First-principles data

Sb₂O₃ [#56]; a fit to the RPA's screening (on r2SCAN's bands); range-separation parameter μ: 1.28 Å⁻¹
Er₂Sn₂O₇ [#227]; DD-r2SCANH (remark: 4f levels left out); calculated band gap: 5.67 eV